Computed values

Formula & Symmetry & Case & Method & Remark & Result \\
\hline
Si(100)-(2×1):H with H–Si–Si–H dimers & - & N atom (in C4H12N2Sb; bonded to 2 C and Sb; one of 2 alike) of the adsorbed product of the step Si-H* + Sb(NMe2)3 → Si-Sb(NMe2)2* + HNMe2, 0.85 nm⁻² coverage & r2SCAN on r2SCAN+rVV10 geometries & the product may have lower forms & ground-state Bader charge of N -1.24 e; highest minus lowest initial-state N 1s core-level shift (CLS) among like atoms 0.10 eV \\
unpassivated germanium (100) in the p(2×2) tilted-dimer structure & - & N atom (bonded to H and 2 C, and to Ge of the surface) of intact adsorbed HNMe2, 0.78 nm⁻² coverage & r2SCAN on r2SCAN+rVV10 geometries & - & ground-state Bader charge of N -1.18 e; Bader charge on core-ionised N, counting the hole's positive charge -1.24 e; adsorbate's uptake of Bader electrons in response to core ionisation (overstates the charge transfer) 0.30 \\
clean (10$\bar{1}$0)-oriented AlN surface & - & surface N atom (bonded to 3 Al, and to Si of the adsorbate; 0.2 Å above the adsorbate-free surface's top heavy atom) beside reacted SiH2I2 (split into H2ISi (on Al and N) and I (on Al)), 1.08 nm⁻² coverage & r2SCAN on r2SCAN+rVV10 geometries & other products may be lower & ground-state Bader charge of N -2.38 e; Bader charge on core-ionised N, counting the hole's positive charge -1.78 e \\
hydroxylated monoclinic ZrO$_{2}$(001) surface (7.5 bridging OH/nm²) & - & N atom (in C4H13HfN2O; bonded to 2 C and Hf; one of 2 alike) of the adsorbed product of the step O-Hf(NMe2)3* + H2O → O-Hf(NMe2)2(OH)* + HNMe2 (earlier: Hf(NMe2)4 binds at O-H and loses NMe2 as HNMe2), 0.93 nm⁻² coverage & r2SCAN on r2SCAN+rVV10 geometries & the product may have lower forms & ground-state Bader charge of N -1.29 e; Bader charge on core-ionised N, counting the hole's positive charge -1.20 e; adsorbate's uptake of Bader electrons in response to core ionisation (overstates the charge transfer) 0.17; highest minus lowest initial-state N 1s core-level shift (CLS) among like atoms 0.12 eV \\
adsorbate-free Ir(111) & - & N atom (in C8H20N2Si; bonded to 2 C and Si) of reacted SiH2(NEt2)2 (split into C8H20N2Si (on Ir) and 2 × H (on Ir)), 0.63 nm⁻² coverage & r2SCAN on r2SCAN+rVV10 geometries & other products may be lower & ground-state Bader charge of N -1.54 e; Bader charge on core-ionised N, counting the hole's positive charge -1.34 e; adsorbate's uptake of Bader electrons in response to core ionisation (overstates the charge transfer) 0.67 \\
an extra N atom in amorphous W2C & - & in one cell, at the most stable site, with nearby atoms W 1.99, W 2.00, W 2.01, W 2.15, W 2.22 Å away & r2SCAN & a most stable site has a host atom moved to another place, and a lower one may have been missed; a learned potential made the glass & N net atomic charge (Bader partitioning) -1.50 e; approximate V̄_N per atom 8.0 Å^3; Δr$_{max}$ over all host atoms (found for C) 2.17 Å \\
hydroxylated (010) surface of β-Ga$_{2}$O$_{3}$ with OH densities of 5.8 nm⁻² (terminal) and 5.8 nm⁻² (bridging) & - & N atom (in NH2; bonded to 2 H, and to Ga of the surface; accepting an H bond from O) of the adsorbed product of the step OH* + NH3 → NH2* + H2O, 0.73 nm⁻² coverage & r2SCAN on r2SCAN+rVV10 geometries & the product may have lower forms & ground-state Bader charge of N -1.32 e; Bader charge on core-ionised N, counting the hole's positive charge -1.22 e; adsorbate's uptake of Bader electrons in response to core ionisation (overstates the charge transfer) 0.35 \\
β-Si$_{3}$N$_{4}$ (10$\bar{1}$0) surface without adsorbates & - & surface N atom (bonded to 3 Si; 2.0 Å below the adsorbate-free surface's top heavy atom; N-Si 1.72 to 1.75 Å) beside reacted SiH4 (split into SiH3 (on N) and H (on Si)), 0.76 nm⁻² coverage & r2SCAN on r2SCAN+rVV10 geometries & other products may be lower & ground-state Bader charge of N -2.32 e; Bader charge on core-ionised N, counting the hole's positive charge -1.74 e \\
NH/TiN(111) (1 ML, bulk-continuation N sites) & - & surface N atom (bonded to 3 Ti, and to Si of the adsorbate; level with the adsorbate-free surface's top heavy atom) beside the adsorbed product of the step N-H* + SiH3(NiPr2) → N-SiH3* + HNiPr2, 1.08 nm⁻² coverage & r2SCAN on r2SCAN+rVV10 geometries & an idealized termination; the product may have lower forms & ground-state Bader charge of N -1.87 e; Bader charge on core-ionised N, counting the hole's positive charge -1.54 e \\
aminated monoclinic HfO2(001), with 3.8 bridging NH2 and 3.8 bridging OH per nm² & - & surface N atom (bonded to 2 H and Hf, and to F of the adsorbate; 1.1 Å above the adsorbate-free surface's top heavy atom) beside reacted F2 (split into F (on N) and F (on Hf)), coverage 0.95 per nm² & r2SCAN on r2SCAN+rVV10 geometries & the surface is metastable, as it has a lower form; other products may be lower; less sure, as electrons probably drifted into a level that the hole pulls down & Bader charge on core-ionised N, counting the hole's positive charge -0.72 e \\
adsorbate-free Cu(111) & - & N atom (in a molecule with no bond to the surface; bonded to 3 C) of intact adsorbed NEt3, 1.14 nm⁻² coverage & r2SCAN on r2SCAN+rVV10 geometries & - & ground-state Bader charge of N -1.14 e \\
an extra N atom in amorphous Ti35Al15N50 & - & in one cell, at the highest saddle of the easiest endless path, with nearby atoms Al 1.87, Ti 1.87, Ti 2.30, Ti 2.36 Å away & r2SCAN & a learned potential made the glass & N net atomic charge (Bader partitioning) -1.74 e; approximate V̄_N per atom 6.3 Å^3; change in net moment of the cell on inserting nitrogen -0.20 μB; Δr$_{max}$ over all host atoms (found for N) 1.84 Å \\
(0001) face of hexagonal-phase La$_{2}$O$_{3}$ after hydroxylation, with OH at an areal density of 10.0 nm⁻² & - & N atom (bonded to 2 H and C, and to La of the surface; donating 2 H bonds to O) of intact adsorbed aniline, 0.83 nm⁻² coverage & r2SCAN on r2SCAN+rVV10 geometries & one of several forms of this termination; the surface is metastable, as it has a lower form; a bond of the surface opens & ground-state Bader charge of N -1.41 e \\
clean (10$\bar{1}$0)-oriented GaN surface & - & N atom (in H7NSi3; bonded to 3 Si) of reacted trisilylamine (split into H7NSi3 (on N) and 2 × H (on Ga)), 1.01 nm⁻² coverage & r2SCAN on r2SCAN+rVV10 geometries & other products may be lower & ground-state Bader charge of N -2.31 e; Bader charge on core-ionised N, counting the hole's positive charge -1.73 e; adsorbate's uptake of Bader electrons in response to core ionisation (overstates the charge transfer) 0.24 \\
SiO$_{2}$ (amorphous, dried, strained and exposed Si, free OH: 1.4/nm²) & - & N atom (bonded to 2 C and Ta, and to Si of the surface; one of 2 alike) of intact adsorbed Ta(NMe2)5, 0.69 nm⁻² coverage & r2SCAN on r2SCAN+rVV10 geometries & one small patch, and a learned potential made the glass; the surface is metastable, as it has a lower form; at best metastable, as a reacted form is lower & ground-state Bader charge of N -1.38 e; Bader charge on core-ionised N, counting the hole's positive charge -1.26 e; adsorbate's uptake of Bader electrons in response to core ionisation (overstates the charge transfer) 0.13; highest minus lowest initial-state N 1s core-level shift (CLS) among like atoms 0.08 eV \\
amorphous Al2O3 between W(110) electrodes with 6.2 more O per nm² & - & added N atom (bonded to 1 Al at 1.84 Å and 3 W at 2.04 to 2.13 Å; 1.2 Å outside the electrode's outer plane) at N on O's site (1.2 Å outside the electrode's outer plane) in a stack & r2SCAN & one small model of the interface; the stack has a lower, rebuilt form & ground-state Bader charge of N -1.75 e \\
one nitrogen atom introduced into the amorphous Ta$_{50}$C$_{25}$N$_{25}$ structure & - & in one cell, at the highest saddle of the easiest endless path, with nearby atoms C 1.48, Ta 2.06, Ta 2.06, Ta 2.09 Å away & r2SCAN & a learned potential made the glass & N net atomic charge (Bader partitioning) -1.46 e; approximate V̄_N per atom 8.4 Å^3; Δr$_{max}$ over all host atoms (found for Ta) 0.29 Å \\
amorphous InGaZnO$_{4}$ surface at a coverage of 6.9 OH per nm² & - & N atom (bonded to 2 C and Ga, and to Ga of the surface) of intact adsorbed Ga(NMe2)3, 0.86 nm⁻² coverage & r2SCAN on r2SCAN+rVV10 geometries & one small patch, and a learned potential made the glass; the surface is metastable, as it has a lower form; a bond of the surface opens & ground-state Bader charge of N -1.26 e; Bader charge on core-ionised N, counting the hole's positive charge -1.19 e; adsorbate's uptake of Bader electrons in response to core ionisation (overstates the charge transfer) 0.23 \\
Si0.5Ge0.5(100)-(2×1), with one Cl on each dimer atom & - & N atom (in C8H24HfN4; bonded to 2 C and Hf; one of 3 alike) of reacted Hf(NMe2)4 (turned into C8H24ClHfN4 (with Cl from the slab, on Si)), coverage 0.82 per nm² & r2SCAN on r2SCAN+rVV10 geometries & one random arrangement of the alloy; other products may be lower & ground-state Bader charge of N -1.28 e; Bader charge on core-ionised N, counting the hole's positive charge -1.21 e; adsorbate's uptake of Bader electrons in response to core ionisation (overstates the charge transfer) 0.15; highest minus lowest initial-state N 1s core-level shift (CLS) among like atoms 0.28 eV \\
adsorbate-free Co(0001) & - & N atom (in C2H6N; bonded to 2 C, and to 2 Co of the surface) of the adsorbed product of the step Ti(NMe2)4 → Ti(NMe2)3* + NMe2*, 1.19 nm⁻² coverage & r2SCAN on r2SCAN+rVV10 geometries & the product may have lower forms & ground-state Bader charge of N -1.17 e; Bader charge on core-ionised N, counting the hole's positive charge -1.16 e; adsorbate's uptake of Bader electrons in response to core ionisation (overstates the charge transfer) 0.67 \\
bare Pnma-NiSi(010) (shortest cell edge along b) & - & N atom (bonded to 2 C and Zr, and to Si of the surface; one of 2 alike) of intact adsorbed ZrCp(NMe2)3, 0.44 nm⁻² coverage & r2SCAN on r2SCAN+rVV10 geometries & the thin slab distorts; the surface is metastable, as it has a lower form; partly dissociated, with a bond stretched by over 18% & ground-state Bader charge of N -1.48 e; Bader charge on core-ionised N, counting the hole's positive charge -1.33 e; adsorbate's uptake of Bader electrons in response to core ionisation (overstates the charge transfer) 0.48; highest minus lowest initial-state N 1s core-level shift (CLS) among like atoms 0.16 eV \\
m-phase HfO$_{2}$(010) film between TiN(001) contacts with 3.7 added oxygen atoms per square nanometer & - & N atom (bonded to 5 Ti at 2.09 to 2.27 Å and 1 La at 2.87 Å; bonded to the added La; in the electrode's outer plane) at La on Hf's site (2.8 Å into the monoclinic HfO2(010) from the electrode's outer plane) in a stack & r2SCAN & one small model of the interface & ground-state Bader charge of N -1.73 e \\
h-BN & - & pair made of an interstitial H atom and a Be substitutional on B, 0 charge state, lattice parameters fixed at experimental values & r2SCAN & - & q$_{Bader}$(N) for one atom 1.0 Å from the defect center -2.02 e; average net Bader charge of 2 nitrogen atoms at a distance of 2.0 Å from the defect centre -2.26 e; average net Bader charge of 2 boron atoms at a distance of 2.2 Å from the defect centre 2.22 e; average net Bader charge of 2 boron atoms at a distance of 2.6 Å from the defect centre 2.22 e; q$_{Bader}$(N) for one atom 2.7 Å from the defect center -2.22 e; q$_{Bader}$(N) for one atom 2.9 Å from the defect center -2.22 e \\
Ag & Fm$\bar{3}$m, No. 225 & N trapped at a vacancy, nitrogen with 5 Ag in its first coordination shell & r2SCAN & - & partial charge on nitrogen from Bader analysis -0.94 e; Bader atomic volume of nitrogen 12.2 Å^3 \\